First-principles data

With PBE, we obtain for NpPd<sub>2</sub>Si<sub>2</sub> (I4/mmm, tetragonal) a volume of 17.2 Å^3/atom.
Calculations on Mn<sub>2</sub>O<sub>3</sub>(OH) (Pmc2<sub>1</sub>, orthorhombic) with r2SCAN+U yield a largest altermagnetic band splitting of 0.05 eV, a mean altermagnetic band splitting of 0.010 eV and an energy by which the lowest altermagnetic ordering is favored over its best non-AM competitor of 0.0 meV per magnetic atom.
Calculations on LiFe<sub>2</sub>F<sub>6</sub> (P2<sub>1</sub>, monoclinic) with r2SCAN+U yield a largest atomic magnetic moment of 4.03 μ_B, a magnetization of 0.00 T and an energetic preference for ferromagnetism over the lowest-lying alternative ordering of -36 meV per magnetic atom.
With r2SCAN+rVV10, we obtain for Li3RhGe (R3m) a volume of 13.8 Å^3/atom.
With HSE06, we obtain for LuCoTeO<sub>6</sub> (P312, trigonal) a calculated direct band gap of 4.72 eV and a volumetric mass density of 7.35 g/cm3.
Calculations on Cu<sub>3</sub>FeS<sub>8</sub> (P2/m, monoclinic) with PBE yield a magnetic moment per atom of 0.00 Bohr magnetons per atom.
With r2SCAN+rVV10, we obtain for Cs<sub>3</sub>Mo<sub>2</sub>Cl<sub>9</sub> (R3m, rhombohedral) a magnetic moment per atom of 0.00 Bohr magnetons per atom.
Calculations on GdMg<sub>2</sub>Cu<sub>3</sub> (P4/nmm, tetragonal) with r2SCAN yield a volumetric mass density of 6.30 g/cm3, a formation energy with respect to competing phases of 70 meV per atom, a cohesive energy of 3.29 eV per atom and an electronic DOS g(E<sub>F</sub>) of 0.46 per eV per atom.
With r2SCAN, we obtain for NaLiB<sub>2</sub>O<sub>3</sub>F<sub>2</sub> (R32, rhombohedral) a volume of 9.0 Å^3/atom.
Calculations on the point defect V<sub>K</sub> in KCdAs (P4/nmm, tetragonal) with a hydrogen-like model (on r2SCAN+rVV10's band mass) (remark: a hydrogen-like estimate) yield an acceptor ionisation energy (E<sub>A</sub> − E<sub>V</sub>) of 0.05 eV and a deepest defect level measured from the nearest band edge of 0.05 eV.
Calculations on CrAl<sub>2</sub>H<sub>6</sub> (Fm-3m, cubic) with r2SCAN yield a volume of 6.5 Å^3/atom.
With PBE, we obtain for Li<sub>4</sub>Ni<sub>5</sub>Al<sub>11</sub> (I4/m, tetragonal) a volume of 12.9 Å^3/atom.
With r2SCAN, we obtain for Lu<sub>2</sub>InN<sub>3</sub> (P-3m1, trigonal) a volumetric mass density of 10.72 g/cm3, a formation energy with respect to competing phases of 63 meV per atom and a cohesive energy of 5.59 eV per atom.
Calculations on Mg<sub>5</sub>TeSe<sub>3</sub>S (P1, triclinic) with HSE06 yield a calculated direct band gap of 3.50 eV.
Calculations on Sr<sub>2</sub>Pd<sub>3</sub>Au<sub>3</sub>Ga<sub>4</sub> (P6/mmm, hexagonal) with r2SCAN yield a magnetic moment per atom of 0.00 Bohr magnetons per atom.
Calculations on Fe<sub>2</sub>GaMoO<sub>6</sub> (R3, rhombohedral) with r2SCAN+U yield a calculated direct band gap of 1.46 eV.